{"formula": "clean Si0.75Ge0.25(001)-2×1", "case": "band of the Si-Ge stretch of GeH3 bonded to Si (mixed with the motion of the slab's own bonds; one mode per cell) at the reacting site after the step GeH4(g) → GeH3* + H* (at the two atoms of one dimer (bare Si and bare Si)), in-plane cell area of 2.4 nm²", "xc": "r²SCAN+rVV10", "remark": "not checked against measurements; this method's intensities are noisy on Si and Ge, and weak ones by twofold or more; the product may have lower forms", "IR intensity per cell from the dynamic dipole normal to the surface [km/mol]": 0.0}
{"formula": "YWC2", "sg": "Pnma, no. 62", "case": "crystal structure from r2SCAN, cell edges b, a, c in order of increasing length", "xc": "r²SCAN + Boltzmann transport with a constant mean free path", "remark": "not checked against measurements", "transverse ordinary magnetoresistance Δρ/ρ_0 (three-axis mean, B × mean free path = 100 T·nm) [%]": 2.2, "transverse ordinary magnetoresistance Δρ/ρ_0 (three-axis mean, B × mean free path = 1000 T·nm) [%]": 58, "three-axis-averaged longitudinal orbital magnetoresistance at Bλ = 100 T·nm [%]": 0.89, "three-axis-averaged longitudinal orbital magnetoresistance at Bλ = 1000 T·nm [%]": 18}
{"formula": "non-crystalline In–Ga–Zn oxide with [In]:[Ga]:[Zn] = 5:1:3", "case": "O atom (bonded to 3 In; 2.99 Å from the defect) at an O vacancy holding one H (charge -1; as H on metal; the missing O was bonded to 1 Ga and 2 Zn; nearest metals Zn at 2.0 Å, Zn at 2.0 Å, Ga at 2.1 Å, In at 2.6 Å and Ga at 3.3 Å)", "xc": "LAK on r²SCAN geometries", "remark": "such values missed their lab check; a learned potential made the glass; metals trap two of the electrons, and in HSE06 such forms are almost never as stable as charge +1", "oxygen-17 quadrupolar coupling C_Q [MHz]": 5.08}
{"formula": "amorphous InGaZnO4 (a-InGaZnO4)", "case": "O atom (neighbours Zn at 2.09 Å (which has 5 O), Ga at 2.11 Å (5 O), In at 2.14 Å (5 O), In at 2.18 Å (5 O)), no defects, quench #2, broadening = 1 eV, energy calibrated to expt. ZnO peak", "xc": "r²SCAN with half a core hole", "remark": "such values missed their lab check; a learned potential made the glass", "position of the 5th of 5 absorption peaks at the O K edge [eV]": 545.1}
{"formula": "a-SiO2 slab with 4.1 surface OH per nm²", "case": "reaction O-H* + SnCl4 → O-SnCl3* + HCl, A = 1.45 nm² per cell", "xc": "HSE06-D3(BJ)//r²SCAN+rVV10", "remark": "r2SCAN+rVV10 missed its lab check on barriers; a lower path may exist; one patch of a glass that a learned potential made; the slab has a lower form", "surface reaction barrier starting from the adsorbed state [eV]": 0.88, "ΔE_TS (vs. separated reactants) [eV]": 0.05}
{"formula": "amorphous Si3N4 surface with 4.3 NH2 nm⁻² and 4.3 NH nm⁻²", "case": "reaction N-H* + MoO2Cl2 → N-MoO2Cl* + HCl at a full inhibitor layer of trichloro(propyl)silane (bound by Si(nPr)Cl3 + H* → SiC3H7Cl2* + HCl; 2.6 per nm²), less one molecule per cell,, A = 1.16 nm² per cell", "xc": "rev-vdW-DF2//r²SCAN+rVV10", "remark": "not checked against measurements; from a constrained structure, not a true saddle; its edge-sharing tetrahedra may be unusually reactive; one patch of a glass that a learned potential made; the slab has a lower form", "ΔE_TS (vs. separated reactants) [eV]": 0.46, "surface reaction barrier starting from the adsorbed state [eV]": 0.94}
{"formula": "the second intermediate in the aqueous cleavage of the Ge-Si bond of GeH(SiH3)F-SiH3 (a cluster model of SiGe) by HF2⁻", "case": "3 further explicit waters, etchant at 1 mol/L, associative path; at this point: with the bond broken and a new group on the center", "xc": "ωB97M-V/SMD//B3LYP-D4", "Wiberg bond index of the Ge–Si bond to the leaving group": 0.03, "partial charge on the central Ge from IAO population analysis [e]": 1.10, "intrinsic atomic orbital (IAO) charge of the departing silicon [e]": -0.27}
{"formula": "CH3CNCH3(ads) → CH3CNCH2(ads) + H(ads) on NiSi(111) with mixed Ni/Si termination", "xc": "RPBE//rev-vdW-DF2", "remark": "the surface itself rearranges", "barrier height from the adsorbed reactant to the transition state [eV]": 1.50}
{"formula": "orthorhombic tantalum(V) nitride", "case": "H at an interstitial site (H_{i})", "xc": "r²SCAN with HSE06 band edges + a hydrogenic model with r²SCAN's band mass", "remark": "a lower state may be missing", "ε(0/+1) − E_v [eV]": 2.27, "E_c − ε(0/+1) [eV]": 0.00}
{"formula": "Ir(111), with a quarter layer of O in fcc hollows (2×2)", "case": "surface Ir atom (bonded to 9 Ir, and to C of the adsorbate; 1.0 Å below the adsorbate-free surface's top heavy atom) beside intact adsorbed Mo(CO)6, coverage 0.98 per nm²", "xc": "r²SCAN ΔSCF on r²SCAN+rVV10 geometries", "remark": "its lab check passed, but had no case like this; partly dissociated, with a bond stretched by over 18%; at best metastable, as a reacted form is lower; a bond of the surface opens", "E_B(Ir 4f7/2) (E_F = 0, calibrated to one experimental line) [eV]": 61.20, "Ir 4f7/2 BE shift from the substrate signal [eV]": 0.39, "Ir 4f7/2 CLS in the initial-state approximation, relative to the substrate peak [eV]": 0.02, "final-state term of ΔE_B(Ir 4f7/2) relative to the substrate peak [eV]": 0.37}
{"formula": "tungsten at the coincidence-lattice interface of rhodium (111) with the oxygen-terminated (0001) face of α-quartz SiO2", "case": "on the highest-compression Rh site, 1 solute per 0.81 nm², 13:4 surface-cell ratio, 13.9° in-plane rotation, SiO2 under -1.5% and -1.5% strain", "xc": "r2SCAN", "remark": "not checked against measurements; an idealized interface, with no sites tried inside the SiO2", "energy of the segregated solute minus that of the solute on a substitutional site in bulk Rh [eV]": -1.13}
{"formula": "clean, 2×1-reconstructed (001) face of silicon", "case": "band of the Si-H stretch of SiH bonded to C and two Si (one mode per cell) at the reacting site after the step SiH2Cl2(g) → SiHCl2* + H* (at the two atoms of one dimer (bare Si and bare C)), in-plane cell area of 2.4 nm²", "xc": "PBEsol", "remark": "not checked against measurements; the product may have lower forms; rough, from few k-points", "per-cell infrared absorption intensity summed over x and y in the surface plane [km/mol]": 0.0}
{"formula": "4H-silicon carbide", "sg": "P6_3mc, no. 186", "case": "Al dopant on a Si site (Al_{Si}), 4H polytype, charge -1, on the Si site with 4 C at 1.89 to 1.90 Å, atom: Si with 4 C at 1.85 to 1.90 Å, 3.1 Å from the defect", "xc": "HSE06 ΔSCF on r²SCAN geometries", "remark": "such values missed their lab check; the frozen core may make Si's shifts 10 to 20% too large", "Si 2p XPS chemical shift vs. the equivalent site in the defect-free crystal [eV]": -0.49, "Si 2p binding energy minus its site-averaged value in the defect-free lattice [eV]": -0.47}
{"formula": "the reaction BH2N(C(CH3)(NCH3))(CH3)* → BHN(C(CH3)(NCH3))(CH3)* + H* on Ru(10-15)", "xc": "harmonic transition-state theory on RPBE//rev-vdW-DF2", "remark": "a bond is so stretched that an adsorbate may be little more than its pieces", "base-10 logarithm of the per-site reverse rate constant in s⁻¹ at 300 °C and unit coverages": 3.6}
{"formula": "Ca/Hf co-doped rocksalt GaN with 8.33% Ca and 8.33% Hf on the cation sites", "case": "fully relaxed Ga40Ca4Hf4N48 supercell, one special quasi-random structure", "xc": "r²SCAN+rVV10", "remark": "not checked against measurements", "a [Å]": 4.314}
{"formula": "vanadium nitride (VN)", "sg": "P-6m2, no. 187", "case": "Ru at an interstitial site (Ru_{i})", "xc": "RPBE on r²SCAN geometries", "remark": "not checked against measurements; it pushes an atom of V off its site", "E_sol(Ru) vs. bulk Ru [eV]": 11.45}
{"formula": "non-crystalline In-Zn oxide of metal composition In:Zn = 1:3", "case": "O atom (bonded to 1 In and 3 Zn; 3.50 Å from the defect) at an O vacancy (charge 0; the missing O was bonded to 2 In and 2 Zn; nearest metals Zn at 1.6 Å, In at 2.0 Å, Zn at 2.2 Å, In at 2.6 Å and Zn at 2.7 Å)", "xc": "LAK on r²SCAN geometries", "remark": "such values missed their lab check; a learned potential made the glass; it may ionize in a larger cell", "oxygen-17 quadrupolar coupling C_Q [MHz]": -2.51}
{"formula": "uncovered W(110) vs. NH2/NH-terminated amorphous Si3N4 (4.3 and 4.3 per nm² respectively)", "case": "initial uptake of tetrakis(dimethylamido)hafnium after the inhibitor chlorotrimethylsilane (100 Pa; a full layer wherever it stays), precursor supplied at 10 Pa", "xc": "transition-state theory on rev-vdW-DF2//r²SCAN+rVV10 (no better than guessing on published processes)", "remark": "this method missed its lab check on sticking probabilities; first steps on ideal surfaces, not a film's selectivity; one patch of a glass that a learned potential made; the slab has a lower form; this approach missed its lab check on selectivity; uptake on W(110) may be too high", "log10 of the W(110)/Si3N4 uptake rate ratio at 150 °C": -7.7, "log10 of the W(110)/Si3N4 uptake rate ratio at 250 °C": -6.2, "log10 of the W(110)/Si3N4 uptake rate ratio at 350 °C": -5.2}
{"formula": "Ge-H bond cleavage in Ge(SiH3)(OH)2-H (SiGe cluster model) by aqueous HF", "case": "explicit solvation by 3 extra waters, 1 molar etchant, direct channel, not via an adduct", "xc": "r²SCAN-D4/SMD//B3LYP-D4", "remark": "this method missed its lab check", "complexation free energy at 25 °C (reactant complex minus separated reactants) [kJ/mol]": 12.1, "Gibbs energy of activation Δ‡G from separated reactants (germanium–fluorine bond formation, germanium–hydrogen bond cleavage and hydrogen transfer, T = 25 °C) [kJ/mol]": 88.5, "Gibbs free energy change from the separated reactants to the product complex at 25 °C [kJ/mol]": -20.5}
{"formula": "CH2-adsorbed hydroxylated α-Al2O3 (0001) surface, 15.3 bridging OH groups/nm²", "case": "molecularly adsorbed at 0.73 per nm²", "xc": "r²SCAN+rVV10", "remark": "at best metastable, as a reacted form is lower in r2SCAN+rVV10", "shortest interfacial C-O bond, adsorbate C to substrate O [Å]": 1.56, "largest C-H bond length change upon adsorption [Å]": 0.021}
{"formula": "HiPr-amd adsorbed on Co/Si-terminated CoSi(100)", "case": "HiPr-amd: N,N'-diisopropylacetamidine", "xc": "optB88-vdW//rev-vdW-DF2", "remark": "the same calculation in rev-vdW-DF2 missed its lab check", "adsorbate binding energy (negative = attractive) [eV]": -1.99, "formation energy E_f with respect to gaseous CH4, NH3 and H2 [eV]": 4.64}
{"formula": "bare W(110)", "case": "H2O adsorbed on a full inhibitor layer of trimethoxy(propyl)silane (bound by Si(nPr)(OMe)3 → SiC5H13O2* + CH2O* + ½ H2; 2.0 per nm²), 1.48 nm² cell", "xc": "r²SCAN+rVV10", "remark": "the reference surface relaxed to a lower form", "shift in the slab cell's dipole moment caused by adsorption (positive end towards vacuum counted as positive) [e Å]": 0.10, "work function change upon adsorption [eV]": -0.12, "ZPE correction to the adsorption energy [eV]": 0.13, "ΔS_ads (harmonic, 250 °C, 1 bar) [J/(mol K)]": -163}
{"formula": "Ga vacancy near the interface of Al2O3 on GaN(0001)", "case": "d = 1.6 Å from interface 2 into GaN, (000-1) N-face of GaN abutting Al2O3, NN: 4 N", "xc": "HSE06", "remark": "one site in one model; the defect moves or rebonds away from this site", "net spin polarization N↑ − N↓ in charge state +2 [μB]": 1, "d_min(N–N) across the vacancy, q = +2 [Å]": 1.42, "largest atomic Hirshfeld spin population, on N, charge state +2 [μB]": 0.58}
{"formula": "HF + SiH(OH)(PH2)(SiH3) → SiF(OH)(PH2)(SiH3) + H2 (in water)", "case": "in pure water, 1 M undissociated molecules, continuum solvation only", "xc": "LC-ωPBE-D3(BJ)/SMD//B3LYP-D4", "remark": "checked against only a few measurements; the continuum hydrates HF too weakly", "change in Gibbs energy on reaction at 25 °C [kJ/mol]": -108.1}
{"formula": "gas-phase dissociative ionization e⁻ + RhCp(CO)(N2) → RhCp(CO)⁺ + N2 + 2 e⁻", "xc": "ωB97M-V//ωB97X-D3(BJ)", "remark": "not checked against measurements", "E_th (thermochemical, 0 K) [eV]": 7.68}
{"formula": "HfI4 adsorbed on hydroxylated anatase TiO2(001), with 4.7 terminal OH per nm²", "case": "coverage 0.78 per nm², intact", "xc": "r²SCAN+rVV10", "remark": "not checked against measurements; the real surface's reconstruction is left out", "electronic adsorption energy ΔE_ads, exothermic negative [eV]": -1.60}
{"formula": "SiI3 on the Si-terminated (110) surface of Mo3Si", "xc": "RPBE//rev-vdW-DF2", "remark": "the same calculation in rev-vdW-DF2 missed its lab check", "formation energy E_f with respect to gaseous HI, SiH4 and H2 [eV]": -2.88}
{"formula": "gaseous SiBr2I2", "case": "name: dibromodiiodosilane", "xc": "PBE0-D3(BJ)//ωB97X-D3(BJ)", "remark": "not checked against measurements", "AIE (cation rearranges) [eV]": 9.17, "vertical EA [eV]": 0.68, "electron affinity (adiabatic) [eV]": 1.72, "E(neutral) − E(anion) at the anion's equilibrium geometry [eV]": 2.80}
{"formula": "Al2O3-covered Al0.25Ga0.75N(0001)", "case": "N atom (bonded to 3 Ga at 1.97 to 2.02 Å and 1 Al at 2.04 Å; 2.6 Å from the defect's centre; 0.7 Å into the Al0.25Ga0.75N from the interface at the N face (000-1) of Al0.25Ga0.75N) at an O vacancy (charge +2; 1.1 Å into the amorphous Al2O3 from the interface at the N face (000-1) of Al0.25Ga0.75N) in a stack", "xc": "PBEsol ΔSCF on HSE06 geometries", "remark": "atoms' shifts narrowly missed their lab check; one small model of the interface; the glass has partly ordered; includes a wider rearrangement of the stack", "screening contribution to the N 1s core-level shift, referenced to the average inside the Al0.25Ga0.75N without the defect [eV]": -0.18}
{"formula": "solid C2H4Cl6Ge2 (SMILES [Cl][Ge]([Cl])([Cl])[CH2][CH2][Ge]([Cl])([Cl])[Cl])", "case": "molecular solid in P21/c, primitive cell of 2 formula units, assumed to pack like the corresponding silicon compound", "xc": "r²SCAN+rVV10//rev-vdW-DF2", "remark": "the same calculation in rev-vdW-DF2 missed its lab check on differences between like compounds", "static energy of sublimation ΔE_sub, phonons and molecular vibrations excluded [kJ/mol]": 93.5, "molar sublimation enthalpy Δ_subH_m(298 K) [kJ/mol]": 88.9}
{"formula": "gas-phase dissociation TiF4(NHMe2)⁺ (in loosely held pieces) → TiF3(NHMe2)⁺ + F", "xc": "ωB97M-V//ωB97X-D3(BJ)", "remark": "not checked against measurements", "fragmentation energy at 0 K [eV]": 3.41}
{"formula": "amorphous In-Ga oxide (In:Ga = 3:1)", "case": "mean spectrum of 8 random O atoms, defect-free, quenched sample 3, 1 eV broadening, energy scale calibrated to ZnO's measured peak", "xc": "LAK with a full core hole on r²SCAN geometries", "remark": "not checked against measurements; a learned potential made the glass", "O K-edge absorption cross section at the 1st of 2 peaks [Mb]": 1.00, "O K-edge XAS peak cross-section (peak 2 of 2) [Mb]": 0.63}